Simulation summary

## CsCeF5 [No. 14], (001) face, outermost layer CsF, subsurface Cs, from the bulk band edges
HSE results
conduction band minimum below the vacuum level: 5.06 eV

## ordered Hf0.5Zr0.5O2 [No. 109], (211) face, outermost layer O, subsurface Hf, O, O and Hf, from the bulk band edges
HSE results
conduction band minimum below the vacuum level: 2.34 eV

## Sr2PdO3 [Immm], (110) surface, ending in Sr2PdO2 over O, from the bulk band edges
r²SCAN results
conduction band minimum below the vacuum level: 2.75 eV

## Ca3Ni2O7 [No. 36], (100) face, outermost layer O, subsurface Ca, from the bulk band edges
HSE results
conduction band minimum below the vacuum level: 3.97 eV

## Er(OH)2Cl [No. 11], (10-1) face, outermost layer O, subsurface H, from the bulk band edges
HSE results
remark: 4f levels left out
conduction band minimum below the vacuum level: 1.07 eV

## ordered Mg0.8Zn0.2O [No. 12], (201) face, outermost layer half a layer of Zn, subsurface O, from the bulk band edges
HSE results
conduction band minimum below the vacuum level: 0.59 eV

## thortveitite-type Sc2Si2O7, (010) face, outermost layer Sc, subsurface 2 O, from the bulk band edges
HSE results
conduction band minimum below the vacuum level: 0.94 eV

## Gd2Si2O7 [No. 62], (100) face, outermost layer Si, subsurface 2 O, from the bulk band edges
HSE results
conduction band minimum below the vacuum level: 0.77 eV

## jadeite (NaAlSi2O6) [No. 15], (100) face, outermost layer half a layer of NaAl, subsurface O, from the bulk band edges
r²SCAN results
conduction band minimum below the vacuum level: -0.81 eV

## BaGa4O7 [No. 176], (0001) face, outermost layer Ga, subsurface 3 O, from the bulk band edges
r²SCAN results
conduction band minimum below the vacuum level: 3.27 eV

## BaSr3Ti4O12 [No. 123], (101) face, outermost layer O (out of SrO), subsurface TiO (out of TiO2), O (out of SrO), TiO (out of TiO2) and BaO, from the bulk band edges
HSE results
conduction band minimum below the vacuum level: 4.02 eV

## beta-Li2TiO3, (13-3) face, outermost layer Li2TiO3, subsurface Li2TiO3, from the bulk band edges
HSE results
conduction band minimum below the vacuum level: 2.36 eV